First-principles data

compound	system	functional	remark	mean net Bader charge on the cations of cation layer 7 [e]	mean net Bader charge on the cations of cation layer 8 [e]
short-circuited ZrN(111)/wz-Ga<sub>0.67</sub>Sc<sub>0.33</sub>N(0001)/ZrN(111) heterostructure with each electrode terminated by its N plane	8 cation planes thick, ordered alloy with zigzag chains of the rarer cation, rock-salt ZrN strained to fit the film, abrupt single-domain model, planes counted from the interface that the polarization points away from	r2SCAN+rVV10	not checked against measurements; an electrode reconstructed	1.70	1.72